Q: What does r2SCAN+rVV10 give for LiScTeSe (P3m1)?
A: The shear modulus of elasticity is 12 GPa and the Young's modulus E is 33 GPa.

Task: estimate the DFT (r2SCAN) result for KSr₂Si₃O₈(OH) (No. 2).
Answer: shear modulus of elasticity 39 GPa and Young's modulus E 102 GPa

Task: estimate the r2SCAN+D4 result for Nb₃Te₂ (No. 139).
Answer: shear modulus of elasticity 30 GPa and Young's modulus E 77 GPa

Task: estimate the r2SCAN+rVV10 result for ScInSe₃ (No. 36).
Answer: shear modulus of elasticity 16 GPa and Young's modulus E 42 GPa